{"formula": "near-interface hydrogen interstitial in SiO2/Si(001) model 3", "case": "8.3 Å into Si from interface 1, 2 Si bonds at q = +1, 1 Si bonds at q = -1", "xc": "HSE06", "remark": "one site in one model; a metastable level; this method missed its lab check", "E(+1/0) − E_V, with E_V of Si [eV]": 0.86, "separation of the Si conduction-band bottom from the +1/0 charge-state transition level, E_CBM − ε [eV]": 0.26, "+1/0 trap level above the valence band edge of amorphous SiO2 [eV]": 4.27, "(+1/0) charge transition level below the CBM of amorphous SiO2 [eV]": 3.20, "E(0/-1) − E_V, with E_V of Si [eV]": 0.65, "separation of the Si conduction-band bottom from the 0/-1 charge-state transition level, E_CBM − ε [eV]": 0.47}